First-principles data

| formula | case | theory | remark | result |
|---|---|---|---|---|
| B solute atom in the Σ7 (321)/[-111] symmetric tilt GB in face-centred cubic Ir | solute coverage of one atom per 0.83 nm² | r²SCAN | only its sign was checked against measurements | Rice-Wang change in work of separation per solute atom, solute at its most stable site on either fracture surface (negative if embrittling) -0.24 eV; areal change in separation energy caused by the solute, for the most favorable site on either fracture surface -0.05 J m-2 |
| In at the Σ5 symmetric tilt grain boundary with [001] tilt axis and (210) GB plane in bcc Mo | solute coverage of one atom per 0.89 nm² | PBEsol | only its sign in r2SCAN was checked against measurements | effect of solute on work of separation, per solute atom, Rice-Wang (positive = cohesion-enhancing, negative = embrittling), without solute rearrangement to other surface sites -1.13 eV |
| Cu impurity at the (11-23) symmetric tilt boundary with [1-100] tilt axis in hexagonal close-packed Ru | solute coverage of one atom per 0.83 nm² | PBEsol | only its sign in r2SCAN was checked against measurements | Rice-Wang change in work of separation per solute atom, solute at its most stable site on either fracture surface (negative if embrittling) -0.92 eV |
| interstitial carbon atom at the commensurate interface between tetragonal MoSi2(110) and the N-terminated (0001) surface of WC-type TaN | A = 0.71 nm² per solute, coincidence lattice of 4:9 surface meshes, azimuthal rotation 0.1°, TaN strained by 2.8% and 2.5% | PBEsol | the same calculation in r2SCAN missed its lab check; an idealized interface, with no sites tried inside the TaN; the fracture surfaces are metastable | change in ideal work of separation per segregant atom, Rice-Wang thermodynamic model, segregant on the MoSi2 fracture surface (negative if embrittling) -0.21 eV |
| C solute atom in the Σ7 (321)/[-111] symmetric tilt GB in face-centred cubic Cu | solute coverage of one atom per 0.96 nm² | PBEsol | only its sign in r2SCAN was checked against measurements | effect of solute on work of separation, per solute atom, Rice-Wang (positive = cohesion-enhancing, negative = embrittling), without solute rearrangement to other surface sites 0.17 eV |
| S_Al at the Σ3 (112)[1-10] STGB in CsCl-type NiAl | solute coverage of one atom per 0.80 nm² | PBEsol | not checked against measurements | Rice-Wang change in work of separation per solute atom, solute at its most stable site on either fracture surface (negative if embrittling) -1.93 eV |
| S substituting for Sc at the metastable form of the coincidence interface of Al3Sc(111) with N-terminated wurtzite AlN(000-1) | one solute atom per 1.16 nm², matched at 4:13 surface cells, rotated by 13.9°, AlN strained by 3.2% and 3.2% | RPBE | the same calculation in r2SCAN missed its lab check; an idealized interface, with no sites tried inside the AlN; the clean interface may be only metastable; the conductor would break within itself first; the fracture surfaces are metastable | change in ideal work of separation per segregant atom, Rice-Wang thermodynamic model, segregant on the Al3Sc fracture surface (negative if embrittling) -0.85 eV |
| interstitial O at the coincidence interface of Al3Sc(111) with Ta-terminated WC-type TaN(0001) | one solute atom per 0.87 nm², matched at 1:4 surface cells, rotated by 0°, TaN strained by -1.6% and -1.6% | RPBE | the same calculation in r2SCAN missed its lab check; an idealized interface, with no sites tried inside the TaN; the conductor would break within itself first | change in ideal work of separation per segregant atom, Rice-Wang thermodynamic model, segregant on the Al3Sc fracture surface (negative if embrittling) -1.48 eV |